Task: estimate the r2SCAN+rVV10+SOC result for the intermetallic LaPdGa(10$\bar{1}$0) surface (P$\bar{6}$2m, No. 189) (6.2 Å thick) (remark: doubtful).
Answer: density of states within about 0.2 eV of the Fermi energy 0.728 states/eV per atom

Q: What does vdW-DF-cx give for the intermetallic Rh$_{7}$In$_{3}$(100) surface (C2/m, No. 12) (13.7 Å thick)?
A: The electron work function is 4.50 eV.

Task: estimate the r2SCAN result for a neutral Hf-on-Pt antisite defect (site 2 of 3) in intermetallic Ca$_{2}$HfPt$_{4}$Ga$_{3}$ (P$\bar{4}$m2, No. 115) (30 atoms per supercell).
Answer: density of states within about 0.4 eV of the Fermi energy 0.541 states/eV per atom

Q: What does r2SCAN+rVV10 give for a Co dopant on a Mo site (site 2 of 2) in α-MoNiO$_{4}$ (on 1 of 4 sublattice sites)?
A: The net spin magnetic moment per cell is 11 Bohr magnetons and the largest local spin magnetic moment μ$_{spin}$ is 2.342 Bohr magnetons.

Task: estimate the LDA result for a (110) slab of intermetallic Au$_{2}$Al (≈8 Å thick, Al → Ga substitution at the outermost Al sites).
Answer: electron work function 4.81 eV

Q: What does HSE06 give for an In dopant on a Zn site in intermetallic Mg$_{3}$Pt$_{4}$Zn (C2/m, No. 12) (on 1 of 4 sublattice sites) (remark: doubtful)?
A: The density of states within about 0.4 eV of the Fermi energy is 0.201 states/eV per atom.

Q: What does LDA give for neutral O at an interstitial site in Ru$_{2}$BaBP (I4mm, No. 107) (25-atom host supercell, chemical potentials taken from the elemental phases) (remark: doubtful: it includes the strain energy of another functional's geometry)?
A: The defect formation enthalpy ΔH$_{f}$ is -4.08 eV.

Task: estimate the WC result for the (100) surface of Pt2SnBi (Pmmn) (8.4 Å film) (remark: doubtful: it includes the strain energy of another functional's geometry).
Answer: surface energy γ 1.10 J/m^2

Q: What does r2SCAN+D4 give for a 2D slab of As (P$\bar{3}$m1, No. 164) (4 ML)?
A: The energy of cleavage is 0.27 J/m^2.

Task: estimate the PBEsol result for a neutral Fe-on-Co antisite defect (site 2 of 3) in intermetallic FeCo$_{5}$Al$_{6}$ (Cmmm, No. 65) (36 atoms per supercell).
Answer: mean outward displacement of first-shell atoms from the defect site -0.012 Å and largest displacement magnitude among host-lattice atoms 0.017 Å

Q: What does vdW-DF-C09 give for a Pt dopant on an Au site (site 1 of 3) in intermetallic Sr$_{2}$MgAu$_{4}$In$_{3}$ (C222, No. 21) (on 1 of 12 sublattice sites)?
A: The density of states within about 0.4 eV of the Fermi energy is 0.480 states/eV per atom.

Q: What does mBEEF give for the (010) surface of BaSnO3 (C2/c) (10.4 Å film)?
A: The E$_{vac}$ − E$_{CBM}$ is 2.51 eV.
Experimentally, BaSnO3 (Pm-3m) has an electron affinity of 3.91 eV.

Task: estimate the HSE06 result for an Au dopant on an Ag site (next to 7 Ag and 6 Cu) in intermetallic Ag$_{5}$Cu$_{3}$ (Pmm2, No. 25) (on 1 of 20 sublattice sites).
Answer: substitution energy -0.35 eV

Task: estimate the PBEsol result for the (100) surface plane of SrLa$_{4}$Se$_{5}$ (strontium lanthanum selenide) (I4/mmm, No. 139) (8.5 Å thick).
Answer: surface energy γ 0.96 J/m^2

Q: What does r2SCAN give for the intermetallic Fe$_{2}$Pd$_{7}$(001) surface (Fmmm, No. 69) (11.6 Å thick)?
A: The density of states within about 0.2 eV of the Fermi energy is 0.540 states/eV per atom, the spin polarization near E$_{F}$ is -41.86 % and the largest local spin magnetic moment μ$_{spin}$ is 3.651 Bohr magnetons.

Task: estimate the HSE06 result for intermetallic CaIrAl$_{6}$ (P4/mmm, No. 123).
Answer: density of states within about 0.4 eV of the Fermi energy 0.297 states/eV per atom